Simulation summary

Calculations on the reaction Mo(NMe2)3* + H2 → MoH(NMe2)2* + HNMe2 on amorphous WO3 with 4.1 OH per nm² (a model of tungsten's native oxide), carrying the product of O-H* + Mo(NMe2)4 → O-Mo(NMe2)3* + HNMe2 (1.46 nm² cell) with rev-vdW-DF2//r2SCAN+rVV10 (remark: not checked against measurements; one patch of a glass that a learned potential made; the precursor's own reaction is doubtful) yield an activation barrier (from the adsorbed state) of 0.94 eV, a transition-state energy (relative to the separated reactants) of 0.87 eV, a reaction energy (from the separated reactants to the adsorbed products) of -0.10 eV, a reaction energy (from the separated reactants to the separated products) of 1.09 eV and a desorption energy of the gaseous product of 1.19 eV.

Calculations on the reaction Ru(tmm)(CO)3 → C7H5O3Ru* + H* (by C-H scission; Ru(tmm)(CO)3 = tricarbonyl(trimethylenemethane)ruthenium) at a full inhibitor layer of acetylacetone (enol) (bound by Hacac → C5H7O2* + ½ H2; 2.7 per nm²) on clean tungsten (110) surface (1.48 nm² cell) with r2SCAN+rVV10 (remark: not checked against measurements; an unconfirmed saddle; the top may be a constrained point on the way into the layer) yield an activation barrier (from the adsorbed state) of 2.56 eV.

With rev-vdW-DF2//r2SCAN+rVV10, we obtain for the reaction Ru(chd)(CO)3 → Ru(chd)(CO)2* + CO* (Ru(chd)(CO)3 = tricarbonyl(1,3-cyclohexadiene)ruthenium) on clean cobalt (0001) surface (0.84 nm² cell) (remark: r2SCAN+rVV10 missed its lab check on barriers; a lower path may exist; a structure isn't fully relaxed) an activation barrier (from the adsorbed state) of 0.14 eV and a transition-state energy (relative to the separated reactants) of -2.45 eV.

With optB88-vdW//r2SCAN+rVV10, we obtain for the reaction TiBr4 → TiBr3* + Br* on bare TiN(100) (1.16 nm² cell) (remark: r2SCAN+rVV10 missed its lab check on barriers) an activation barrier (from the adsorbed state) of 0.96 eV and a transition-state energy (relative to the separated reactants) of -2.99 eV.

With rev-vdW-DF2//r2SCAN+rVV10, we obtain for the reaction Mo(C6H6)(C6H6·H)* + H2 → MoH(C6H6)(C6H6·H)* + H* (with that H on an atom that held the fragment) on amorphous Ta2O5 with an OH density of 4.7 nm⁻² and an adsorbed O-Mo(C6H6)(C6H6·H)* left by O-H* + Mo(C6H6)2 (1.27 nm² cell) (remark: not checked against measurements; a lower path may exist; one patch of a glass that a learned potential made; the slab has a lower form) an activation barrier (from the adsorbed state) of 1.25 eV and a transition-state energy (relative to the separated reactants) of 1.17 eV.

With optB88-vdW//r2SCAN+rVV10, we obtain for the reaction O-H* + MoF6 → O-MoF5* + HF (with that O pulled off the surface) on hydroxylated monoclinic HfO2(-111), with 2.3 terminal OH and 2.3 bridging OH per nm² (1.31 nm² cell) (remark: r2SCAN+rVV10 missed its lab check on barriers; a lower path may exist; includes a rearrangement of the surface; the adsorbed and transition states count from slightly different forms of the surface; the adsorbed molecule has a nearly broken bond) an activation barrier (from the adsorbed state) of 0.67 eV.

With r2SCAN+rVV10, we obtain for the reaction Hf(NO3)4 → Hf(NO3)3* + NO3* on native cobalt oxide, modelled as wurtzite CoO(0001) with 5.7 bridging OH/nm² (1.40 nm² cell) (remark: this method missed its lab check on barriers; a lower path may exist; includes a rearrangement of the surface; the adsorbed molecule has a nearly broken bond) an activation barrier (from the adsorbed state) of 0.74 eV.

Calculations on the reaction C6H6O3P* + H* → PhPO3H2 at a full inhibitor layer of phenylphosphonic acid (bound by PhPO3H2 + OH* → PC6H6O3* + H2O; 3.4 per nm²) on a-SiO2 with a surface OH coverage of 4.1 per nm² (1.45 nm² cell) with ωB97M-V//r2SCAN+rVV10 (remark: r2SCAN+rVV10 missed its lab check on layers' densities and losses; one patch of a glass that a learned potential made; the saddle may be that of another motion; the slab has a lower form) yield an activation barrier of 2.47 eV.

Calculations on the reaction AlMe2(OiPr) → C5H12AlO* + H* (by C-H scission; AlMe2(OiPr) = isopropoxodimethylaluminium) on amorphous-like RuO2 layer on Ru(0001) with 3.8 surface OH per nm² (modelling Ru's native oxide) (1.57 nm² cell) with rev-vdW-DF2//r2SCAN+rVV10 (remark: r2SCAN+rVV10 missed its lab check on barriers; a lower, reacted state exists; its electronic state is in doubt; one patch of a glass that a learned potential made; other bonds change too; the adsorbed molecule has a nearly broken bond; the reference surface relaxed to a lower form) yield an activation barrier (from the adsorbed state) of 2.00 eV.

Calculations on the reaction Ru(CO)3(tmm·H)* + H2 → RuH(CO)3(tmm·H)* + H* (with that H on an atom that held the fragment) on amorphous MoO3 with 4.1 OH per nm² (a model of molybdenum's native oxide), carrying the product of O-H* + Ru(tmm)(CO)3 → O-Ru(CO)3(tmm·H)* (1.46 nm² cell) with r2SCAN+rVV10 (remark: not checked against measurements; a lower path may exist; one patch of a glass that a learned potential made; the path was followed in a higher electronic state) yield an activation barrier (from the adsorbed state) of 1.93 eV and a transition-state energy (relative to the separated reactants) of 1.69 eV.

With optB88-vdW//r2SCAN+rVV10, we obtain for the reaction N-H* + HfCp(NMe2)3 → N-Hf(C5H5)(NMe2)2* + HNMe2 (HfCp(NMe2)3 = (cyclopentadienyl)tris(dimethylamido)hafnium) on amorphous Si3N4 surface with 4.3 NH2 nm⁻² and 4.3 NH nm⁻² (1.16 nm² cell) (remark: r2SCAN+rVV10 missed its lab check on barriers; a lower, reacted state exists; its edge-sharing tetrahedra may be unusually reactive; one patch of a glass that a learned potential made; the slab has a lower form) an activation barrier (from the adsorbed state) of 0.67 eV.

Calculations on the reaction MoOCl4 → MoOCl3* + Cl* on a-InGaZnO4 with a surface OH coverage of 6.9 per nm² (1.16 nm² cell) with r2SCAN+rVV10 (remark: this method missed its lab check on barriers; a higher saddle may lie on the way; includes a rearrangement of the surface; one patch of a glass that a learned potential made; other bonds change too; the adsorbed molecule has a nearly broken bond; the slab has a lower form) yield an activation barrier (from the adsorbed state) of 0.51 eV.

Calculations on the reaction N-H* + RuCp2 → N-Ru(C5H5)* + CpH (RuCp2 = bis(cyclopentadienyl)ruthenium) on dimerized Si(100)-(2×1) slab bearing one NH2 per dimer along one side of the row and one H per dimer along the other (1.18 nm² cell) with optB88-vdW//r2SCAN+rVV10 (remark: r2SCAN+rVV10 missed its lab check on barriers; a higher saddle may lie on the way) yield an activation barrier (from the adsorbed state) of 2.15 eV and a transition-state energy (relative to the separated reactants) of 1.38 eV.

Calculations on the reaction C6H6N* + H2O → aniline + OH* at a full inhibitor layer of aniline (bound by aniline → C6H6N* + H*; 4.5 per nm²) on bare C54-phase TiSi2(001) (1.57 nm² cell) with rev-vdW-DF2//r2SCAN+rVV10 (remark: r2SCAN+rVV10 missed its lab check on layers' densities and losses; a higher saddle may lie on the way; a lower path may exist; the saddle may be that of another motion; the slab has a lower form) yield an activation barrier (from the adsorbed state) of 0.83 eV and a transition-state energy (relative to the separated reactants) of 0.09 eV.

Calculations on the reaction C4H7O* + H2 → C4H8O + H* at a full inhibitor layer of butanoic acid (bound by nPrCOOH → C4H7O* + O* + ½ H2; 3.9 per nm²) on clean molybdenum (110) surface (1.54 nm² cell) with r2SCAN+rVV10 (remark: this method missed its lab check on layers' densities and losses; the top comes before the co-reactant splits) yield an activation barrier (from the adsorbed state) of 0.28 eV and a transition-state energy (relative to the separated reactants) of 0.22 eV.

With RPBE//r2SCAN+rVV10, we obtain for the reaction C2F3O2* + H2O → CF3COOH + OH* at a full inhibitor layer of CF3COOH (bound by CF3COOH → C2O2F3* + ½ H2; 6.3 per nm²) on bare Ru(0001) (1.57 nm² cell) (remark: r2SCAN+rVV10 missed its lab check on layers' densities and losses) an activation barrier (from the adsorbed state) of 1.14 eV, a transition-state energy (relative to the separated reactants) of 1.13 eV, a reaction energy (from the separated reactants to the adsorbed products) of 0.97 eV, a reaction energy (from the separated reactants to the separated products) of -2.31 eV and a desorption energy of the gaseous product of -3.28 eV.

Calculations on the reaction Ru(EtCp)* + H2 → RuH* + EtCpH on Cu2O(100) with 5.6 bridging OH per nm² (a model of copper's native oxide), carrying the product of O-H* + Ru(EtCp)(dmpd) → O-Ru(EtCp)* + Hdmpd (1.43 nm² cell) with r2SCAN+rVV10 (remark: not checked against measurements; a spin crossing wasn't calculated; the precursor's own reaction is doubtful) yield an activation barrier (from the adsorbed state) of 0.98 eV, a transition-state energy (relative to the separated reactants) of 0.89 eV and a largest barrier from a minimum on the path itself of 1.08 eV.

With optB88-vdW//r2SCAN+rVV10, we obtain for the reaction HfCp(NMe2)3 → Hf(NMe2)3* + C5H5* (HfCp(NMe2)3 = (cyclopentadienyl)tris(dimethylamido)hafnium) on clean platinum (111) surface (1.07 nm² cell) (remark: r2SCAN+rVV10 missed its lab check on barriers; a lower path may exist; crowded by its periodic images; its electronic state is in doubt) an activation barrier (from the adsorbed state) of 1.12 eV and a transition-state energy (relative to the separated reactants) of -1.58 eV.

With optB88-vdW//r2SCAN+rVV10, we obtain for the reaction C4H11O3Si* → C4H9* + H2O3Si* at a full inhibitor layer of butyltrihydroxysilane (bound by Si(nBu)(OH)3 → SiC4H11O3* + ½ H2; 5.4 per nm²) on bare Cu(111) (1.48 nm² cell) (remark: r2SCAN+rVV10 missed its lab check on layers' densities and losses; the reference surface relaxed to a lower form) an activation barrier of 2.92 eV.

Calculations on the reaction Ru(EtCp)2 → Ru(EtCp)* + EtCp* (with further changes of bonds; Ru(EtCp)2 = bis(ethylcyclopentadienyl)ruthenium) on dimerized Ge(100)-(2×1) surface saturated with one H atom per dimer atom (1.28 nm² cell) with rev-vdW-DF2//r2SCAN+rVV10 (remark: r2SCAN+rVV10 missed its lab check on barriers; a lower path may exist; other bonds change too) yield an activation barrier (from the adsorbed state) of 3.00 eV and a transition-state energy (relative to the separated reactants) of 2.38 eV.

Calculations on the reaction O-H* + Ru(C6H6)(chd) → O-Ru(chd)(C6H6·H)* (Ru(C6H6)(chd) = (benzene)(1,3-cyclohexadiene)ruthenium) on hydroxylated m-ZrO2(-111) surface (4.5 bridging OH/nm²) (1.33 nm² cell) with rev-vdW-DF2//r2SCAN+rVV10 (remark: r2SCAN+rVV10 missed its lab check on barriers; a higher saddle may lie on the way; a lower path may exist) yield an activation barrier (from the adsorbed state) of 2.17 eV and a transition-state energy (relative to the separated reactants) of 1.39 eV.

With r2SCAN+rVV10, we obtain for the reaction Ru(tmm)(CO)3 → C7H5O3Ru* + H* (by C-H scission; Ru(tmm)(CO)3 = tricarbonyl(trimethylenemethane)ruthenium) on bare Ta(110) (1.23 nm² cell) (remark: this method missed its lab check on barriers; the adsorbed molecule has a nearly broken bond) an activation barrier (from the adsorbed state) of 0.55 eV.

With rev-vdW-DF2//r2SCAN+rVV10, we obtain for the reaction RuCp2 → Ru(C5H5)* + C5H5* (RuCp2 = bis(cyclopentadienyl)ruthenium) on hydroxylated wurtzite ZnO(0001) (5.6 bridging OH/nm²) (1.08 nm² cell) (remark: r2SCAN+rVV10 missed its lab check on barriers; from a constrained structure, not a true saddle; the polar slab has an unscreened field) an activation barrier (from the adsorbed state) of 1.56 eV and a transition-state energy (relative to the separated reactants) of 0.99 eV.

With r2SCAN+rVV10, we obtain for the reaction Ru(dmbd)(CO)3 → Ru(dmbd)(CO)2* + CO (Ru(dmbd)(CO)3 = tricarbonyl(2,3-dimethylbutadiene)ruthenium) on amorphous Al2O3 with 7.2 F per nm² (1.11 nm² cell) (remark: this method missed its lab check on barriers; one patch of a glass that a learned potential made; the slab has a lower form) an activation barrier (from the adsorbed state) of 1.52 eV and a transition-state energy (relative to the separated reactants) of 0.29 eV.

With RPBE//r2SCAN+rVV10, we obtain for the reaction MoOCl4 → MoOCl3* + Cl* on bare NiAl(110) (0.92 nm² cell) (remark: r2SCAN+rVV10 missed its lab check on barriers) an activation barrier (from the adsorbed state) of 0.05 eV and a transition-state energy (relative to the separated reactants) of -1.14 eV.

With rev-vdW-DF2//r2SCAN+rVV10, we obtain for the reaction Si-H* + Ru(dmbd)(CO)3 → Si-Ru(CO)3(dmbd·H)* (Ru(dmbd)(CO)3 = tricarbonyl(2,3-dimethylbutadiene)ruthenium) on 4H-SiC(0001) surface with each outermost Si atom capped by a single H (0.98 nm² cell) (remark: r2SCAN+rVV10 missed its lab check on barriers; on the hexagonally stacked one of this polytype's two terraces) an activation barrier (from the adsorbed state) of 2.26 eV and a transition-state energy (relative to the separated reactants) of 1.85 eV.

With rev-vdW-DF2//r2SCAN+rVV10, we obtain for the reaction Ru(EtCp)* + H2 → RuH(EtCp)* + H* (with that H on an atom that held the fragment) on AlN(0001), with NH2 on three in four of the top Al atoms and NH3 on the rest, carrying the product of N-H* + Ru(EtCp)(NC4H4) → N-Ru(EtCp)* + pyrrole (1.00 nm² cell) (remark: not checked against measurements; the polar slab has an unscreened field; the precursor's own reaction is doubtful) an activation barrier (from the adsorbed state) of 0.93 eV, a transition-state energy (relative to the separated reactants) of 0.85 eV and a reaction energy (from the separated reactants to the adsorbed products) of -0.03 eV.